Simulation summary

[MACE-MPA-0 (machine-learned potential)] strontium nickel ruthenium germanide (SrNiRuGe2) (I-4m2, no. 119): Hill-averaged shear modulus G_H = 38.92 GPa, Hill-averaged Young's modulus = 97.97 GPa, elastic stiffness coefficient c11 = 127.7 GPa, elastic stiffness coefficient c12 = 31.98 GPa, elastic stiffness coefficient c13 = 51.52 GPa, elastic stiffness coefficient c33 = 86.96 GPa
[DFT (PBEsol)] LuTl2InCl6 (R3): CBM effective mass = 2.07 m0
[r2SCAN meta-GGA] L21 TaCo2Al, -0.75% strain applied along the [110] axis (remark: without LO-TO splitting): highest optical phonon frequency at Γ = 333 cm-1
[mBEEF] L10 NiPd (remark: doubtful): volume per atom = 13.0 Å3/atom
[HSE06 hybrid DFT] MnCo2Ga3 (P4/mmm), -1.2% biaxial strain in the (110) plane: volume per atom = 13.0 Å3/atom
[HSE06 hybrid DFT] sodium lanthanum sulfide (NaLaS2) (R-3m, no. 166): calculated E_gap = 3.40 eV
[LAK] HfCuGe (P63/mmc) (remark: doubtful: it includes the strain energy of another functional's geometry): ΔE_f = -0.39 eV per atom
[r2SCAN meta-GGA] titanium molybdenum silicide (TiMo2Si6) (C222, no. 21) (remark: doubtful): ρ(300 K) = 76.3 uOhm cm
[r2SCAN+SOC] mercury molybdenum oxide (HgMoO4) (C2/c, no. 15), under biaxial strain of -2.4% in the (100) plane: strain energy E_s = 4.622 meV per atom, avg. in-plane stress (+ = tension) = -2.342 GPa
[B1WC] RbNaMg2As2 (P4mm): calculated minimum vertical band gap = 1.636 eV
[PET-MAD-S 1.6 (machine-learned potential)] Cd2Hg2ZnTe5 (Cm): volume per atom = 33.8 Å3/atom
[GW (G0W0@PBEsol)] magnesium mercury cadmium sulfide (MgHg2Cd2S5) (Imm2, no. 44): calculated E_gap = 1.19 eV
[DFT (PBEsol)] CdGeTeO6 (P312, no. 149): Hill-averaged shear modulus G_H = 55.11 GPa, Hill-averaged Young's modulus = 144.9 GPa, elastic stiffness coefficient c11 = 284.4 GPa, elastic stiffness coefficient c12 = 135.9 GPa, elastic stiffness coefficient c13 = 70.92 GPa
[r2SCAN meta-GGA] intermetallic VAg4 (Fmmm, no. 69) (remark: doubtful: a missing or small moment may come from starting with too little spin, or none): density of states within about 0.4 eV of the Fermi energy = 0.704 states/eV per atom, highest phonon frequency at q = 0 for the cell used in the calculation = 221.3 cm-1
[HSE06 hybrid DFT] famatinite Cu3SbS4 (I-42m), +2.4% biaxial strain in the (100) plane: strain energy E_s = 5.599 meV per atom, avg. in-plane stress (+ = tension) = 1.868 GPa
[PET-OMat-S (machine-learned potential)] Sn2GePb5 (P3m1, no. 156): volume per atom = 39.3 Å3/atom
[AM05] lithium yttrium ruthenium oxide (LiY2RuO6) (P21/c, no. 14) (remark: not the ground state): net magnetization = 0.30 Bohr magnetons per atom
[PET-MAD-S 1.6 (machine-learned potential)] potassium rubidium yttrium iodide (K2RbYI6) (R3, no. 146) (remark: without LO-TO splitting): highest optical phonon frequency at Γ = 149 cm-1
[HSE06+D3] Bi2S2BrCl (Pmm2, no. 25): calculated E_gap = 2.28 eV
[DFT-LDA] Cd4Te3Se (Amm2, no. 38) (remark: doubtful: it includes the strain energy of another functional's geometry): ΔE_f = -0.31 eV per atom
[r2SCAN meta-GGA] InGeGaTe3 (P3m1, no. 156): ρ(300 K) = 69.9 uOhm cm
[DFT (PBEsol)] KScTeSe (P1, no. 1): ε_s = 16.3
[r2SCAN+D3(BJ)] vacancy-ordered double perovskite Rb2SnCl6, -1% strain applied along the [001] axis: strain energy E_s = 0.149 meV per atom, uniaxial tensile stress (negative in compression) = -0.156 GPa
[r2SCAN meta-GGA] MnHfF6 (R-3), on the lattice of MnTiF6: average nearest-neighbor distance = 2.009 angstrom, Hf-site bond length averaged over the 6 nearest neighbours = 1.998 angstrom